r²SCAN run on lanthanum nickel palladium antimonide La2NiPd3Sb4 in #115 finished: average interband dielectric loss factor ε″ over the 800–2500 nm band = 31
r²SCAN run on LiPt7 intermetallic in #225 finished: g(E_F) = 1.09 per eV per atom
r²SCAN run on Pd5Bi intermetallic in #12 finished: elastic modulus c44 = 34.6 GPa, elastic modulus c55 = 34.5 GPa, elastic modulus c66 = 41.5 GPa, elastic modulus c15 = 18.9 GPa, elastic modulus c25 = -20.8 GPa, elastic modulus c35 = 4.3 GPa
r2SCAN+rVV10 run on dichloroquinacridone (C20H10Cl2N2O2) in #2 finished: m_e* at 2° from [1−10] = 2.2 m0, m_e* at 28° from [110] = 3.5 m0, m_e* (3° from c*) = 24 m0